DFT results

crystal  space group  case  theory  remark  result
Ta2N  P-31m  migration of the W interstitial  r²SCAN  not checked against measurements; a lower, disordered structure isn't counted  migration barrier within the (001) plane 1.02 eV; 3D migration barrier 1.23 eV; transition-state solution energy of W, highest saddle, vs. elemental bulk W 10.08 eV
TiB2  P6/mmm  Ag diffusion by exchange with a vacancy, Ti-site substitutional–vacancy pair, vacancy also on the Ti site  optB86b-vdW on r2SCAN geometries  not checked against measurements; activation energies built on it missed their lab check  migration barrier within the (001) plane 5.15 eV; upper bound on the 3D migration barrier 8.69 eV; maximum saddle-point energy of the dopant-moving jumps, with the lowest dopant–vacancy pair as zero 1.17 eV
VSi2  P6_222  Si self-interstitial  RPBE  the same calculation in r2SCAN missed its lab check on diffusion in compounds  migration barrier in the basal plane 0.74 eV; Q⊥c (formation plus migration), stoichiometric crystal at 300 °C 5.08 eV; migration energy E_m (∥ c) 0.74 eV; Q∥c (formation plus migration), stoichiometric crystal at 300 °C 5.08 eV
Nb atom adsorbed on the Al-terminated (001) surface of D0_22 Al3Nb  -  lowest-energy termination, no surface reconstruction  r²SCAN  this method missed its lab check on pure metals' adatoms; its lowest form is Nb on Al's site plus Al adatom; uses lower magnetic states in which it wasn't relaxed; this ideal face wouldn't be stable in equilibrium  migration barrier 2.37 eV; E_a of diffusion, formation energy included, stoichiometric crystal at 300 °C 3.35 eV; saddle-point energy relative to the unreconstructed defect 0.87 eV
Ti2AlC  P63/mmc  Co migration by the interstitial mechanism  RPBE on r2SCAN geometries  not checked against measurements  migration barrier within the (001) plane 0.49 eV; upper bound on the 3D migration barrier 4.92 eV; transition-state solution energy of Co, highest saddle, vs. elemental bulk Co 1.18 eV
Al2Sc  Fd-3m  Al-site vacancy  RPBE  the same calculation in r2SCAN missed its lab check on diffusion in compounds  migration barrier 0.49 eV; Q (formation plus migration), stoichiometric crystal at 300 °C 1.88 eV
diffusion of the Sc vacancy along the Σ5 (210)[001] symmetric tilt grain boundary in L12 Al3Sc  -  -  GGA-PBEsol  not checked against measurements  energy barrier to migration along [001] 1.77 eV; energy barrier to migration along [1-20] 2.40 eV; lowest-direction migration energy relative to bulk -1.75 eV; migration barrier in the easiest direction minus the bulk's, plus the segregation energy -2.03 eV
Ni adatom on the Si-terminated NiSi(011) surface (MnP structure)  -  lowest-energy termination, no surface reconstruction  GGA-PBEsol  the same calculation in r2SCAN missed its lab check on pure metals' adatoms  migration energy barrier in the [100] direction 1.05 eV; ΔE_f + ΔE_m for diffusive transport along [100], stoichiometric crystal at 300 °C 2.14 eV; migration energy barrier transverse to [100] 0.72 eV; sum of formation and migration energies for diffusion across [100], stoichiometric composition at 300 °C 1.81 eV
TaC  Fm-3m  Co diffusion by exchange with a vacancy, Ta-site substitutional–vacancy pair, vacancy also on the Ta site  HSE06 on r2SCAN geometries  not checked against measurements; a hybrid on so coarse a k-mesh is unreliable in a metal; activation energies built on it missed their lab check  3D migration barrier 4.50 eV
cubic GaP  -  V_Ga-mediated Si_Ga diffusion, path: the lowest for long-range travel, charge -2  r²SCAN  not checked against measurements  migration barrier 2.54 eV; activation volume for migration (positive when the barrier increases with pressure) -2.0 Å3; biaxial strain sensitivity of the activation energy for migration, (001) plane, tension positive, signed minimum over orientations -47 meV/%; strain derivative of the migration barrier for biaxial strain in the (001) plane (tensile positive), maximum over orientations 131 meV/%; smallest signed change in migration barrier per unit tensile strain over all orientations, uniaxial stress along [110] -27 meV/%; max. dE_m/dε over orientations (uniaxial stress ∥ [110], tensile ε > 0) 73 meV/%
β-Si3N4  P6_3/m  V_N-mediated O_N diffusion, path: the lowest for long-range travel along one line, charge +2  DD-r2SCAN  the pair may not be bound; not checked against measurements  migration barrier 5.14 eV
VN  P-6m2  Ru diffusion by exchange with a vacancy, N-site substitutional–vacancy pair, vacancy also on the N site  optB86b-vdW on r2SCAN geometries  not checked against measurements; an upper bound; a lower path may be missing; activation energies built on it missed their lab check  migration barrier within the (001) plane 3.62 eV